Q: What does PET-OMAD-S (machine-learned potential) give for MgRhPdGa in F-43m?
A: The average volume per atom is 14.1 A^3/atom.